## CdPtH6 in R-3, cell parameters taken from PdPtH6
HSE06 results
calculated band gap E_g: 1.85 eV

## Ni5GeAl in P4/mmm
AM05 results
cell volume per atom: 11.9 A^3/atom